| Compound | Space group | Functional | Incompressibility [GPa] |
|---|---|---|---|
| monoclinic ZrTi2Se3H3I3 | #8 | PET-OMAD-S+D3(BJ) (machine-learned potential) | 55 |
| WAu5 | Cmmm | HSE | 177 |
| AcLaTl2SeS3 | Pm | GGA-PBEsol | 41 |
| orthorhombic LuScO2BrCl | #25 | SevenNet-l3i5+D3(BJ) (machine-learned potential) | 34 |